r2SCAN, from the optical spectrum run on rhombohedral Cu2Li3S3 (space group R-3m, #166) finished: plasma frequency of the conduction electrons = 2.60 eV
PBEsol, from the optical spectrum run on IrAlSi (space group F-43m), wavelength: 633, thickness: 10 finished: plasma frequency of the conduction electrons = 7.35 eV
r2SCAN+rVV10, from the optical spectrum run on trigonal In4Te5 (space group P-3m1, #164) finished: plasma frequency of the conduction electrons = 3.64 eV
r2SCAN, from the optical spectrum run on rhombohedral Al3AuMg2 (space group R-3m, #166) finished: plasma frequency of the conduction electrons = 7.17 eV